| formula | symmetry | case | theory | remark | result |
|---|---|---|---|---|---|
| Y₃Sb₂P | #71 | - | LDA | doubtful: it includes the strain energy of another functional's geometry | enthalpy of mixing ΔH_mix from the Fm3̄m end members YSb and YP 46.42 meV per atom |
| In₂AlGaSe₂Te₂ | - | freestanding sheet | PBE0@PBE | - | computed energy gap 1.76 eV |